Calculations on Ge on the Hf site (GeHf) in monoclinic HfZrO4 (Pc, monoclinic) (polar orthorhombic phase, Hf and Zr in alternate (001) planes, charge +1, spin 1/2, about C1 symmetry, nucleus: O with 1 Ge at 1.98 Å, 1 Hf at 2.09 Å and 1 Zr at 2.24 Å, 2.32 Å from the atom with the most spin) with PBEsol on HSE06 geometries yield an isotropic hyperfine parameter a for ¹⁷O of -29.0 MHz, an anisotropic ¹⁷O hyperfine coupling constant b (A∥ = a + 2b) of -45.2 MHz, a ¹⁷O NQCC of -3.59 MHz and an atomic spin population (Voronoi partitioning) of 0.288 electrons.